Calculated properties

Within r2SCAN, Rh2InTe in P21/c is found to have a formation energy of -0.4 eV/atom.
Within HSEsol, ordered Mg0.2Cd0.8Te in I-4m2 is found to have a formation energy of -0.6 eV/atom.
Within r2SCAN+rVV10, diindium tritelluride in Imm2 is found to have a formation energy of -0.4 eV/atom. Experimentally, In2Te3 (ZnS type, F-43m) has a formation enthalpy of -199 kJ/mol (298 K).
Within r2SCAN+rVV10, Ba3LaO4 in R-3m is found to have a formation energy of -2.9 eV/atom.
Na2ZnGe in Cmcm was studied in r2SCAN, where its formation energy equals -0.2 eV/atom.
Mg2AsN3 in Cmc21 was studied in rev-vdW-DF2, where its formation energy equals -0.6 eV/atom.
ScCo in Pm-3m was studied in r2SCAN, where its formation energy equals -0.3 eV/atom.
Within r2SCAN, ordered CuGaTe1.5S0.5 in C2 is found to have a formation energy of -0.4 eV/atom.